| compound | symmetry | case | theory | remark | result |
|---|---|---|---|---|---|
| c-indium oxide | - | In-site Mg complexed with In-site Zn | hybrid DFT (HSE06) | the host may rearrange around Mg_In–Zn_In(+1); shallow levels aren't counted | max. stable charge state 1 e |
| Ba2CaPd3O6 | Fmmm | F on O's site, site 32p at 0.19 0.12 0.4 | r2SCAN with HSE06 band edges | further charges may be stable | transition level ε(+/0) measured from the VBM 1.38 eV; transition level ε(+/0) measured down from the CBM 1.68 eV; transition level ε(0/−) measured from the VBM 1.74 eV; transition level ε(0/−) measured down from the CBM 1.33 eV |
| CuGaSiSe₄ (1 0 0) surface | I-4 | a half layer of Se termination above CuGaSi, from the bulk band edges | DFT (r2SCAN) | - | EA 4.17 eV |
| Ba₄Ti₁₁O₂₆ (0 1 -2) surface | P1 | Ti₇O₁₄ termination above Ti₂O₄ and, on the other side, Ba₄Ti₂O₈ termination above Ti₂O₄ | DFT (r2SCAN) | - | mean E_surf 0.93 J m⁻²; average tensile surface stress (τ_11 + τ_22)/2 0.8 N/m |
| spinel zinc thiochromite | - | - | DFT (r2SCAN) | - | E_f -1.07 eV atom⁻¹ |
| Ba₂SbTeSe₅ (0 0 1) surface | Cmc2₁ | Se termination above Sb | r2SCAN+rVV10 | - | work function 4.54 eV |
| Rb₂Li₂GeO₄ (0 1 0) surface | P-1 | Li termination above Rb, O and O, from the bulk band edges | hybrid DFT (HSE06) | - | ionization energy 3.80 eV |
| DyZn₁₂ (1 1 0) surface | I4/mmm | a half layer of Zn termination above 2 Zn and 2 Zn | DFT (r2SCAN) | - | work function 4.29 eV |
| IrAl₂.₂₅Mg₀.₇₅ | P6₃/mmc | configurationally random alloy | DFT (r2SCAN) | - | cell volume per atom 16.0 Å^3/atom |
| half-Heusler VRuSb | - | hole trapped by its own lattice distortion | DFT (r2SCAN) | no self-trapped carrier was found | stabilisation energy of the self-trapped state 0.00 eV |
| MnSe₂O₅ (0 0 1) surface | C2/c | Se termination above O | r2SCAN+U | - | surface formation energy 0.25 J m⁻² |
| Cs₃Zr₇BCl₂₀ (01-12) surface | R-3c | 2 Cl termination above Zr, from the bulk band edges | hybrid DFT (HSE06) | - | EA 3.22 eV |
| Sc₂O₃ (scandium oxide) | - | B interstitial migration, bixbyite, +3 charge state | CCSD(T) embedded in RPA+ | this method missed its lab check | energy barrier for migration in three dimensions 2.22 eV |
| NbCoIrZn (1 0 0) surface | F-43m | CoIr termination above NbZn and, on the other side, NbZn termination above CoIr | DFT (r2SCAN) | - | mean E_surf 2.81 J m⁻²; average tensile surface stress (τ_11 + τ_22)/2 3.4 N/m |
| Mn₅Fe₃ (2 2 1) surface | Cmmm | Mn₅Fe₃ termination above Mn₅Fe₃ | DFT (r2SCAN) | - | surface formation energy 2.01 J m⁻² |
| Sc₂GeSe₄ | Fd-3m | Se self-interstitial, in the growth environment that most promotes this defect | r2SCAN+rVV10 with HSE06 band edges | further charges may be stable | defect formation energy at mid-gap 0.93 eV |